Computed values

Compound & Symmetry & Method & Reflectance at 450 nm [%] & Reflectance at 550 nm [%] & Reflectance at 633 nm [%] & Reflectance at 650 nm [%] \\
\hline
Sr$_{3}$Pd$_{2}$As$_{3}$ & Cmcm & r2SCAN+rVV10 & 39 & 43 & 38 & 37 \\
Mg3IrZn2 & P2/m & r2SCAN & 64 & 70 & 72 & 72 \\
CuNiS$_{2}$ & Pmn2$_{1}$ & r2SCAN & 47 & 55 & 61 & 60 \\
Li$_{2}$ZnGe & P6$_{3}$/mmc & r2SCAN & 48 & 43 & 39 & 38 \\
Zn$_{3}$Al$_{12}$Ge & P4/mmm & r2SCAN & 89 & 88 & 86 & 85 \\
Zr$_{3}$PtAl$_{3}$Ge$_{2}$ & P$\bar{6}$2m & r2SCAN & 46 & 51 & 56 & 55 \\
Pd$_{4}$GaAl$_{3}$ & R$\bar{3}$m & r2SCAN & 30 & 33 & 84 & 88 \\
Zr5RhSb3 & P63/mcm & r2SCAN & 45 & 51 & 53 & 52 \\